Calculated properties

gaseous BMe(OMe)2, name: dimethoxy(methyl)borane; ωB97M-V//ωB97X-D3(BJ) (remark: not checked against measurements); vertical ionization energy 10.47 eV; adiabatic ionization energy 9.93 eV
gaseous Te(SiMe3)F, name: fluoro(trimethylsilyl)tellurium; CCSD(T)//ωB97X-D3(BJ) (remark: not checked against measurements); vertical ionization energy 8.30 eV; adiabatic ionization energy 8.04 eV; vertical electron affinity 0.53 eV; adiabatic electron affinity (the anion is rearranged) 1.96 eV; anion vertical detachment energy (the anion is rearranged) 3.36 eV
gaseous BHCl2, name: dichloroborane; PBE0-D3(BJ)//ωB97X-D3(BJ); vertical ionization energy 11.63 eV; adiabatic ionization energy 11.08 eV
gaseous GaF3(NCMe), name: (acetonitrile)trifluorogallium; B2GP-PLYP-D3(BJ)//ωB97X-D3(BJ) (remark: not checked against measurements); vertical ionization energy 13.05 eV; adiabatic ionization energy 11.98 eV; adiabatic electron affinity 1.07 eV; anion vertical detachment energy 2.81 eV